- theta-Al2O3, N replacing O, C1-symmetric defect at the 3-fold O site, q = +2: RPBE at r²SCAN's lattice bond length N-O (at the defect) 1.404 Å
- cubic Sc2O3, Mg–N complex (Mg_Sc–N_O), C1 geometry, q = +1: PBEsol at r²SCAN's lattice bond length N-O (at the defect) 1.393 Å, mean distance from Mg to 4 O neighbours (for the defect's Mg) 2.059 Å
- HfZrO4 (hafnium zirconium oxide) in Pc, N–Y complex (N_O–Y_Hf), orthorhombic (polar), (001) planes occupied alternately by Hf and Zr, defect charge 0, O site with CN = 3, C1 local symmetry: r2SCAN bond length N-O (at the defect) 1.531 Å, net spin moment 0 μB